Calculated properties

## tetragonal Co4Fe5Pt (space group P4/mmm), under uniaxial strain of +3.6% in the [001] direction, other dimensions fixed
PBEsol results
magnetic moment: 2.1 μB per atom

## chromium(III) oxychloride (CrOCl), nanosheet, uniaxial strain of +1% in the sheet plane, transverse to the shortest primitive vector, no Poisson relaxation
PBEsol+U results
magnetic moment: 1.0 μB per atom